| compound | symmetry | method | remark | energy of mixing from HfTi3O8 and HfTi3S8 in the Cmmm structure [meV/atom] |
|---|---|---|---|---|
| HfTi3S4O4 | Cmmm | DFT-PBE | doubtful: the cell and its end members may not have kept one structure | 136.5 |